Calculations on the reaction Zr(OCH3)4* + 4 H* (on O) → Zr vacancy holding 4 H + Zr(OCH3)4(g) at a top Zr atom (originally bonded to 6 O) on bare monoclinic ZrO2(-111) (1.33 nm² cell) with HSE06-D3(BJ)//r²SCAN+rVV10 (remark: not checked against measurements; a state may be metastable) yield a desorption energy of the etch product of 4.68 eV. Calculations on the reaction Al(acnac)2* + F* → Al vacancy + AlF(acnac)2(g) (acnac = 4-iminopent-2-en-2-olate) at a top Al atom (originally bonded to 5 F) on five-coordinate site of α-AlF₃(011̄2) (surface area of 1.92 nm² per cell) with RPBE//r²SCAN+rVV10 (remark: not checked against measurements; a state may be metastable) yield a desorption energy of the etch product of 0.91 eV. Calculations on the reaction Hf(NH2)4* → Hf vacancy + Hf(NH2)4(g) at a top Hf atom (originally bonded to 6 F) on (100) HfF₄ (surface area of 1.52 nm² per cell) with HSE06-D3(BJ)//r²SCAN+rVV10 (remark: not checked against measurements) yield a desorption energy of the etch product of 4.57 eV. With RPBE//r²SCAN+rVV10, we obtain for the reaction AlCl3(THF)2* + 3 H* (on O) → Al vacancy holding 3 H + AlCl3(THF)2(g) at a top Al atom (originally bonded to 3 O) on bare α-Al2O3(0001) (1.37 nm² cell) (remark: not checked against measurements; a state may be metastable; crowded by its periodic images) a desorption energy of the etch product of 0.44 eV.